Simulation summary

La3ZnSn [C2/m, monoclinic] by DFT-r2SCAN -> average La Bader charge 0.92 e, average Zn Bader charge -1.11 e, average Sn Bader charge -1.67 e
CsAgHgSe2 [Cmme, orthorhombic] by r²SCAN+rVV10 -> occupation n_4p per Se atom 5.0, VBM-referenced center of mass of the occupied Se 4p partial DOS -2.06 eV
RhPd3Sn4 [Pm] by DFT-r2SCAN -> density of states at the Fermi level 0.25 per eV per atom
Ba3Tm2ReO9 [P-3m1, trigonal] by DFT-r2SCAN -> heat of formation -3.14 eV/atom
Hf(HPO4)2·H2O [P21/c] by r²SCAN+rVV10 -> elastic stiffness C44 26.3 GPa, elastic stiffness C55 27.3 GPa, elastic stiffness C66 46.4 GPa, elastic stiffness C15 -8.6 GPa, elastic stiffness C25 9.8 GPa, elastic stiffness C35 2.1 GPa
Ba4Pd2O [I4/mmm, tetragonal] by DFT-r2SCAN -> ħω_p (intraband, unscreened) 2.82 eV, smallest principal value of unscreened ħω_p 1.99 eV, energy of the lowest-lying plasmon 1.45 eV, energy width of the transparent range above the plasmon 0.00 eV, solar absorptance of an opaque sample 56 %, VLT (10 nm film) 40 %
Zn4FeSe5 [R3m] by DFT-r2SCAN -> distance between the nearest iron and selenium atoms 2.45 Å, distance between the nearest zinc and selenium atoms 2.45 Å
RbHg3Br7 [C2/m, monoclinic] by r²SCAN+rVV10 shifted to the HSE06 gap -> optical absorption edge at 1 μm⁻¹ (direct transitions only) 3.02 eV, calculated offset of the absorption onset above the band gap 0.28 eV, optical absorption edge at 10 μm⁻¹ (direct transitions only) 3.73 eV, 589 nm absorption coefficient due to k-conserving transitions 0.00 per μm, ideal solar cell efficiency for a 0.5 μm thick absorber with direct absorption only 4.3 %
ZnBeTe2 [P-4m2, tetragonal] by r²SCAN+rVV10 -> band gap pressure coefficient -33.3 meV/GPa, calculated ∂Eg/∂(ln V) 1.88 eV, calculated derivative of the smallest direct gap with respect to ln V 1.70 eV, bulk modulus B 56.5 GPa
Ba3Al2 [Cmmm] by DFT-r2SCAN -> imaginary part of the interband dielectric function at 3 eV 5.7, imaginary part of the interband dielectric function at 5 eV 3.4
1T-cobalt ditelluride by r²SCAN+rVV10 -> Fermi-level DOS projected onto Co 3d orbitals (per eV per Co atom) 0.50, Fermi-level DOS projected onto Te 5s orbitals (per eV per Te atom) 0.012, Fermi-level DOS projected onto Te 5p orbitals (per eV per Te atom) 0.38
BiSbO3 [C2/c] by r²SCAN shifted to the HSE06 gap with spin–orbit coupling -> n∞ 2.37, high-frequency dielectric constant ε∞ 5.63, optical constant n at 589 nm 2.54, double refraction at long wavelengths 0.092, birefringence value (Δn) at λ = 589 nm 0.094, optical absorption edge at 1 μm⁻¹ (direct transitions only) 2.75 eV